At the rev-vdW-DF2//r2SCAN+rVV10 level, AuMe3(PMe3) adsorbed on hydroxylated α-Al2O3(0001), with 15.3 bridging OH per nm² (coverage 0.73 per nm², intact) (remark: not checked against measurements) shows an adsorption energy (negative if bound) of -0.95 eV.